According to r2SCAN, monoclinic In6GaB3P4As6 in C2 has a ΔE_mix vs. Imm2 In3Ga2P2As3 and Imm2 In3B2P2As3 of 11.46 meV per atom.